We ran GGA-PBEsol on the (010) surface plane of Ti2GaSi3 (Amm2) (7.1 Å thick layer) and found that its near-Fermi-level density of states (DOS, window half-width ≈ 0.2 eV) is 0.599 states/eV per atom.

We ran r²SCAN0 on a Br_{Se} center (site 2 of 3) in Rb2Sb2SSe3 (P1) (1/12 substitution) and found that its theoretical maximum bandgap in the neighbourhood of the Fermi energy is 2.401 eV, its theoretical HOMO-LUMO energy gap ΔEHL is 2.401 eV, its M_tot per cell is 1 Bohr magnetons and its maximum spin magnetic moment on a single atom is 0.321 Bohr magnetons.

We ran GGA-PBEsol on a neutral Al_{Sr} center in Sr2Pt3NiAl4 (P-4m2) (calculated in a cell of 30 atoms) and found that its near-Fermi-level density of states (DOS, window half-width ≈ 0.4 eV) is 0.529 states/eV per atom.

We ran revTPSS on a Na_{Ti} center in B11 TiAu (P4/nmm) (with 25% sodium) and found that its near-Fermi-level density of states (DOS, window half-width ≈ 0.4 eV) is 1.061 states/eV per atom.

When a Mg_{In} center in LaPdIn4Ga2 (P4/mmm) (1/16 substitution) is calculated with GGA-PBEsol, the near-Fermi-level density of states (DOS, window half-width ≈ 0.4 eV) is 0.305 states/eV per atom.

When an In_{Si} center (site 6 of 6) in PdSi3P2 (P1) (1/18 substitution) is calculated with GGA-PBEsol, the substitution energy E_sub is 1.14 eV.

We ran BEEF-vdW on the (110) surface plane of BaCaZn (P4/nmm) (10.9 Å thick layer) (remark: doubtful: it includes the strain energy of another functional's geometry) and found that its surface energy γ is 0.44 J/m^2.

We ran DFT-LDA on the (100) surface plane of CaIr2GaSi (P4/nmm) (8.2 Å thick layer) and found that its work function Φ is 4.39 eV.